Calculated properties

[r²SCAN] Sn4Ge4SeTe7 (space group Cm): formation energy = -0.15 eV/atom
[DFT-LDA] Sn2Se3S (space group Cm): formation energy = -0.42 eV/atom
[PET-OMat-S (machine-learned potential)] Ni3PdGe2Si2 (space group Pm): formation energy = -0.37 eV/atom
[r²SCAN] Be2NaGe2 (space group P4/nmm): formation energy = 0.03 eV/atom